Computed values

formula  symmetry  system  expt.  functional  result
BaCo4N2  C2/m  -  -  r²SCAN  theoretical density 6.88 g/cc; E_compound − E_competing phases 81 meV atom⁻¹; E_coh per atom 4.57 eV/atom; N(EF) 0.59 per eV per atom
Au4 Ni1  R-3m, no. 166  -  -  r²SCAN  theoretical density 17.13 g/cc; E_coh per atom 3.60 eV/atom; N(EF) 0.417 per eV per atom
CuSc2O4  P4/mmm  -  -  r²SCAN  theoretical density 4.70 g/cc; E_compound − E_competing phases 346 meV atom⁻¹; E_coh per atom 5.96 eV/atom; N(EF) 0.19 per eV per atom
C1 Mn3 W1  Pm-3m, no. 221  -  -  r²SCAN  theoretical density 10.87 g/cc; E_compound − E_competing phases 259 meV atom⁻¹; E_coh per atom 4.87 eV/atom; N(EF) 0.43 per eV per atom
La7Ti4OsO21  P-3c1  -  -  r2SCAN+U  theoretical density 6.78 g/cc; E_compound − E_competing phases 20 meV atom⁻¹
Al1 O4 P1  Fd-3m, no. 227  -  Al1 O4 P1 (berlinite, P3121): density = 2.64 g/cm³ (natural crystal)  r²SCAN  theoretical density 3.63 g/cc; E_compound − E_competing phases 285 meV atom⁻¹; E_coh per atom 5.63 eV/atom
F7 In1 Pd2  P-1, no. 2  -  -  r²SCAN  theoretical density 5.88 g/cc; E_compound − E_competing phases 55 meV atom⁻¹; E_coh per atom 3.59 eV/atom
MgZnSnSiAs4  I-4  -  -  r2SCAN+rVV10  theoretical density 4.61 g/cc; E_compound − E_competing phases 25 meV atom⁻¹; E_coh per atom 3.31 eV/atom
Ni1 O5 Sb2 Zn1  P-1, no. 2  -  -  r2SCAN+U+rVV10  theoretical density 5.36 g/cc; E_compound − E_competing phases 161 meV atom⁻¹
SrZnNiO3  Pmmn  -  -  r2SCAN+U  theoretical density 5.94 g/cc
Au4S  R-3m  -  -  r2SCAN+rVV10  theoretical density 13.67 g/cc; E_compound − E_competing phases 73 meV atom⁻¹; E_coh per atom 3.63 eV/atom
Cs1 I1 Mn1 O6  P2_1/m, no. 11  -  -  r2SCAN+U  theoretical density 5.39 g/cc; E_compound − E_competing phases 123 meV atom⁻¹; N(EF) 0.09 per eV per atom
Te2 W1  Pmn2_1, no. 31  -  density = 9.43 g/cm³ (orthorhombic, 298 K)  r2SCAN+rVV10  theoretical density 9.23 g/cc; E_compound − E_competing phases -72 meV atom⁻¹; E_coh per atom 4.58 eV/atom; N(EF) 0.13 per eV per atom
Cr2 P1  Pnma, no. 62  -  -  r²SCAN  theoretical density 5.84 g/cc; E_compound − E_competing phases 22 meV atom⁻¹; E_coh per atom 3.84 eV/atom; N(EF) 0.66 per eV per atom
Zn3WO6  R-3  -  -  r²SCAN  theoretical density 7.15 g/cc; E_compound − E_competing phases 97 meV atom⁻¹; E_coh per atom 4.76 eV/atom
Ag2 O4 Sc1 Y1  Pnnm, no. 58  -  -  r²SCAN  theoretical density 5.69 g/cc; E_compound − E_competing phases 21 meV atom⁻¹; E_coh per atom 5.62 eV/atom
Al6Ge  Amm2  -  -  r²SCAN  theoretical density 3.23 g/cc; E_compound − E_competing phases 18 meV atom⁻¹; E_coh per atom 3.62 eV/atom; N(EF) 0.33 per eV per atom
WRu27Si26  Pm-3m  -  -  r²SCAN  theoretical density 8.96 g/cc; E_compound − E_competing phases 42 meV atom⁻¹; E_coh per atom 6.14 eV/atom; N(EF) 0.12 per eV per atom
Mn4 Nb1 V1  F-43m, no. 216  spin-restricted  -  r²SCAN  theoretical density 8.22 g/cc; E_coh per atom 3.82 eV/atom; N(EF) 1.462 per eV per atom
Nb1 Pt3  Pm-3m, no. 221  -  -  r²SCAN  theoretical density 17.93 g/cc; E_compound − E_competing phases 162 meV atom⁻¹; E_coh per atom 6.43 eV/atom; N(EF) 0.84 per eV per atom
Al1 N2 O1 P1  C2/c, no. 15  -  -  r²SCAN  theoretical density 3.80 g/cc; E_compound − E_competing phases -43 meV atom⁻¹; E_coh per atom 5.47 eV/atom
As1 Ba1 Rb1  F-43m, no. 216  -  -  r²SCAN  theoretical density 3.93 g/cc; E_compound − E_competing phases 84 meV atom⁻¹; E_coh per atom 2.78 eV/atom
O6 S1 Te1  P-1, no. 2  -  -  r2SCAN+U+rVV10  theoretical density 4.21 g/cc
Ag11 Al1 F39 Fe3 Mg11 O3  R3, no. 146  -  -  r²SCAN  theoretical density 4.94 g/cc; E_compound − E_competing phases 32 meV atom⁻¹; E_coh per atom 4.35 eV/atom
B2 Be1 Ti4  P2_1/c, no. 14  -  -  r²SCAN  theoretical density 4.28 g/cc; E_compound − E_competing phases 104 meV atom⁻¹; E_coh per atom 5.45 eV/atom; N(EF) 0.80 per eV per atom
Cu1 Fe1 O8 Rh4  F-43m, no. 216  -  -  r2SCAN+U  theoretical density 7.08 g/cc
FeCoAl4  F222  -  -  r²SCAN  theoretical density 4.82 g/cc; E_compound − E_competing phases 86 meV atom⁻¹; E_coh per atom 4.22 eV/atom; N(EF) 0.21 per eV per atom
Cs4 Fe3 Mn1 O8  P-4, no. 81  -  -  HSE06  theoretical density 5.00 g/cc; E_compound − E_competing phases 44 meV atom⁻¹
Y2CoSe2F4  P63/mmc  -  -  r2SCAN+rVV10  theoretical density 5.52 g/cc; E_coh per atom 5.49 eV/atom
Al2 Mg1 S4  P-4m2, no. 115  spin-restricted  -  r2SCAN+rVV10  theoretical density 2.69 g/cc; E_coh per atom 4.46 eV/atom
At3 O4 P1  P2/c, no. 13  -  -  r2SCAN+rVV10  theoretical density 6.27 g/cc; E_compound − E_competing phases -76 meV atom⁻¹
AlSiNSeF2  P21/c  -  -  r2SCAN+rVV10  theoretical density 3.45 g/cc; E_compound − E_competing phases 96 meV atom⁻¹; E_coh per atom 5.21 eV/atom